- CoRuAl (F-43m, #216): SevenNet-l3i5 (machine-learned potential) bulk modulus 175 GPa
- niobium disulfide (NbS2), atomically thin sheet: PET-OMAD-S (machine-learned potential) mean in-plane Young's modulus of the sheet 71.91 N/m
- MgMnOSe (Pm, #6), on the lattice of MgMnOS: DFT (PBEsol) largest spin moment on one atom 4.506 μB
- Y2O3 (P21/m), +0.75% biaxial strain in the (010) plane: GLLB-SC hole mass (harmonic mean over directions) 1.404 m_e